Simulation summary

1. fluorine at the [1-10] tilt Σ11 (113) symmetric coincidence-site-lattice grain boundary in FCC Au, most stable site, one solute atom per 0.71 nm²: DFT-r2SCAN shortest F-Au distance from the solute 2.30 Å, Bader charge on the F solute atom -0.69 e, Voronoi volume VV of solute F 18.0 Å3